Computed values

Within PBEsol, HfNbW2O8 (Pmmm) is found to have an avg. distance from W to its 6 NNs of 2.015 angstrom.
Within PBE, K2TaNbO6 (Fm-3m) is found to have a V/N of 13 Å3/atom.
Within r²SCAN, the neutral point defect In(Ag) (site 2 of 4) in AuAg9In2 (P4/mmm) (24-atom host supercell) is found to have a mean outward displacement of first-shell atoms from the defect site of 0.028 angstrom and a maximum atomic displacement in the host lattice of 0.086 angstrom.
α-quartz-type GaAsO4 was studied in PBEsol, where its average electronic part of the relative permittivity equals 3.175, its zero-frequency electronic refractive index (directional average) equals 1.782 and its signed birefringence (n_ε − n_ω) equals 0.034.
Within AM05, the (11-20) surface plane of InCu2Sb (P-6m2) (6.3 Å slab) is found to have a D(E) averaged from about 0.2 eV below to about 0.2 eV above E_F of 0.575 states/eV per atom.
Within HSE06@PBE, the (001) surface plane of α-cristobalite GeO2 (P41212) (7.3 Å slab) is found to have an ionization potential of 9.5 eV.
Within HSE06@PBE, an ultrathin sheet of Mo3Se5Te (Cm) (2L) (remark: doubtful) is found to have an electron affinity (EA) of 3.3 eV.
Within PBEsol, the (11-20) surface plane of Si2CGe (P3m1) (5.2 Å slab) (remark: doubtful: it includes the strain energy of another functional's geometry) is found to have a surface energy σ of 0.7 J m-2.